Simulation summary

## triclinic Ba7SrCaSi12O15(CN2)6N8 (#1), gap: own, wavelength: 546, thickness: 500
r2SCAN with independent particles and PBE0's gap, at 546 nm results
real part of the refractive index at 546 nm (provided the direct gap exceeds the photon energy): 1.76
birefringence at 546 nm (if below the direct band gap): 0.220